Computed values

Compound; Space group; lab value; Functional; Result
Cr1 Ge1 O6 Sb1; No. 102; -; r2SCAN+U; "pressure derivative of the band gap 30.6 meV/GPa; computed ∂Eg/∂(ln V) -7.04 eV; computed aV (lowest direct gap) -7.44 eV; logarithmic volume derivative of the magnetic moment 0.15; K 230 GPa"
chalcopyrite MgSiAs2; I-42d; -; r²SCAN; "pressure derivative of the band gap -42.3 meV/GPa; computed ∂Eg/∂(ln V) 2.76 eV; computed aV (lowest direct gap) 2.76 eV; K 65.2 GPa"
Br2 Cl1 Nb1 O1; No. 5; -; r2SCAN+rVV10; "pressure derivative of the band gap -24.1 meV/GPa; computed ∂Eg/∂(ln V) 0.39 eV; computed aV (lowest direct gap) 0.22 eV; K 16.1 GPa"
C9H4Cl6O4; No. 4; -; r2SCAN+rVV10; "pressure derivative of the band gap -56.2 meV/GPa; computed ∂Eg/∂(ln V) 0.65 eV; computed aV (lowest direct gap) 0.74 eV; K 11.5 GPa"
Cd1 K1 Sb1; No. 129; -; r2SCAN+rVV10; "pressure derivative of the band gap 34.9 meV/GPa; computed ∂Eg/∂(ln V) -0.95 eV; computed aV (lowest direct gap) -0.95 eV; K 27.1 GPa"
Sr2PdHfO6; Fm-3m; -; r²SCAN; "pressure derivative of the band gap 26.3 meV/GPa; computed ∂Eg/∂(ln V) -4.64 eV; computed aV (lowest direct gap) -4.64 eV; K 176 GPa"
F6 K2 Tc1; No. 164; -; r²SCAN; "pressure derivative of the band gap -16.5 meV/GPa; computed ∂Eg/∂(ln V) 0.54 eV; computed aV (lowest direct gap) 0.42 eV; logarithmic volume derivative of the magnetic moment 0.01; K 32.8 GPa"
Cs3PaTe4; Cmmm; -; r2SCAN+rVV10; "pressure derivative of the band gap 15.8 meV/GPa; computed ∂Eg/∂(ln V) -0.30 eV; K 19.2 GPa"
Ge1 Mg1 Ni1 O4; No. 74; -; r2SCAN+U; "pressure derivative of the band gap 25.1 meV/GPa; computed ∂Eg/∂(ln V) -4.82 eV; computed aV (lowest direct gap) -4.82 eV; logarithmic volume derivative of the magnetic moment 0.01; K 192 GPa"
F6 K1 Li1 Ru1; No. 149; -; r²SCAN; "pressure derivative of the band gap -8.4 meV/GPa; computed ∂Eg/∂(ln V) 0.25 eV; computed aV (lowest direct gap) 0.25 eV; logarithmic volume derivative of the magnetic moment 0.01; K 30.0 GPa"
Cl8 Ga2 Mn1; No. 7; -; r2SCAN+U+rVV10; "pressure derivative of the band gap -41.3 meV/GPa; computed ∂Eg/∂(ln V) 0.58 eV; computed aV (lowest direct gap) 0.54 eV; logarithmic volume derivative of the magnetic moment 0.00; K 14.0 GPa"
Se1 Te1 Zn2; No. 115; ZnSe0.5Te0.5 (alloy, F-43m): pressure slope of the gap 76 meV/GPa; r2SCAN+rVV10; "pressure derivative of the band gap 44.5 meV/GPa; computed ∂Eg/∂(ln V) -2.63 eV; computed aV (lowest direct gap) -2.63 eV; K 59.2 GPa"